Calculated properties

With PBEsol with spin–orbit coupling, we obtain for trigonal RhPtSb2 (#164) a phonon energy at 50% accumulation of the 77 K electrical resistivity of 7.6 meV. With r²SCAN, we obtain for monoclinic iridium ditelluride (#12) a phonon energy at 50% accumulation of the 77 K electrical resistivity of 12 meV.